When O vacancy with added N near the amorphous Al2O3/amorphous InGa3Zn2O8 interface (in the amorphous InGa3Zn2O8, 4.9 Å away from interface 1) is calculated with TASK (remark: one site in one model; the glass itself may hold the carrier; the same calculation in HSE06 missed its lab check), the transition level above valence band of amorphous InGa3Zn2O8 (+1/0) is 0.91 eV and the transition level above valence band of amorphous InGa3Zn2O8 (0/-1) is 1.78 eV.